a shorted capacitor of wurtzite Al0.67Sc0.33N (0001) between Ti-ended TiN(111) electrodes, 8 cation planes thick, ordered alloy with zigzag chains of the rarer cation, rock-salt TiN strained to fit the film, abrupt single-domain model, polarized from bottom to top, with one added N atom in the layer of cation plane 3 from the bottom, one per 55 Å², neutral cell / PBEsol on r2SCAN+rVV10 geometries (remark: not checked against measurements; the electrode is strained by up to 5.6%) / formation energy of the added N, relative to N2 at 0 K, uncorrected: 1.97 eV